Q: What does PBEsol give for a (010) slab of IrPdSi2 (iridium palladium silicide) (space group P21/m, No. 11) (slab thickness = 5.3 Å)?
A: The average nearest-neighbor distance is 2.346 Å, the film thickness measured between the outermost atomic centers is 3.311 Å and the separation of the closest pair of atoms is 2.302 Å.

Q: What does HSE06 give for a (11-20) slab of SrPdF6 (strontium palladium fluoride) (space group R-3m, No. 166) (slab thickness = 10.9 Å)?
A: The average nearest-neighbor distance is 1.991 Å, the film thickness measured between the outermost atomic centers is 10.00 Å and the separation of the closest pair of atoms is 1.888 Å.